{"formula": "K3Mg2H7", "sg": "I4/mmm", "xc": "DFT-HSE06", "theoretical direct band gap [eV]": 4.86, "theoretical band gap in the presence of spin-orbit coupling [eV]": 4.52}
{"formula": "tetragonal Sr2Cs3I2Cl5", "sg": "I4/mmm, No. 139", "xc": "r2SCAN+rVV10", "theoretical direct band gap [eV]": 4.78, "theoretical band gap in the presence of spin-orbit coupling [eV]": 4.48}
{"formula": "rhombohedral MgLi3Na3Br8", "sg": "R-3m, No. 166", "xc": "r2SCAN+rVV10", "theoretical direct band gap [eV]": 5.21}
{"formula": "trigonal GaFe2Li3O6", "sg": "P-3m1, No. 164", "xc": "DFT-HSE06", "theoretical direct band gap [eV]": 2.97}